* wurtzite zinc monosulfide, +1.5% uniaxial strain along [1-100]: PBE lowest zone-center optical phonon frequency (negative if imaginary) 67.36 cm^-1, mean electronic dielectric constant ε∞ 5.851, polarization-averaged long-wavelength refractive index 2.419 [lab value: unstrained ZnS (cubic, F-43m): refractive index 2.4 (at 632 nm, 298 K); unstrained ZnS (phase not stated): electronic permittivity 5.13 (square of refractive index)]
* FeGeSi [Ima2]: PET-OMat-S (machine-learned potential) lowest zone-center optical phonon frequency (negative if imaginary) 143.4 cm^-1
* NbTa2 [P-3m1]: MACE-MPA-0 (machine-learned potential) lowest zone-center optical phonon frequency (negative if imaginary) -47.63 cm^-1
* Mg₂SeTe [R3m]: SevenNet-l3i5 (machine-learned potential) lowest zone-center optical phonon frequency (negative if imaginary) 50.92 cm^-1
* Hg₆SSeTe₆Zn₂ [R3m]: PET-OMat-S (machine-learned potential) lowest zone-center optical phonon frequency (negative if imaginary) 12.38 cm^-1
* NbO₆Sn₂Ti [I4mm]: SevenNet-0 (machine-learned potential) (remark: doubtful: it relaxed to a cell whose proportions differ from the given one's by over 8%) lowest zone-center optical phonon frequency (negative if imaginary) 54.13 cm^-1
* GaAl2Sb2As [P3m1]: PBE lowest zone-center optical phonon frequency (negative if imaginary) 44.97 cm^-1
* diindium sulfide [Pn-3m]: PET-MAD-S 1.6 (machine-learned potential) lowest zone-center optical phonon frequency (negative if imaginary) -104.3 cm^-1
* FeLiP [P4/nmm], -3% uniaxial strain along [001]: PET-MAD-S 1.6 (machine-learned potential) lowest zone-center optical phonon frequency (negative if imaginary) 249.8 cm^-1
* TaWAl [P-6m2]: PBE lowest zone-center optical phonon frequency (negative if imaginary) -176.4 cm^-1
* Ge₂NbTa [P4/mmm]: PET-MAD-S 1.6 (machine-learned potential) lowest zone-center optical phonon frequency (negative if imaginary) -67.86 cm^-1
* HfO₆Pb₂Sn [I4mm]: SevenNet-0 (machine-learned potential) lowest zone-center optical phonon frequency (negative if imaginary) -69.01 cm^-1
* AlB2-type tungsten diboride [P6/mmm]: MS2 lowest zone-center optical phonon frequency (negative if imaginary) 223.4 cm^-1
* zincite (zinc monoxide), -1.5% uniaxial strain along [11-20]: PBEsol lowest zone-center optical phonon frequency (negative if imaginary) 86.22 cm^-1
* Li3Sb [Fm-3m], on the lattice of Li3Bi: PET-OMat-S (machine-learned potential) lowest zone-center optical phonon frequency (negative if imaginary) 126.9 cm^-1
* AgAl₃Sn [Cm]: PBE lowest zone-center optical phonon frequency (negative if imaginary) 17.29 cm^-1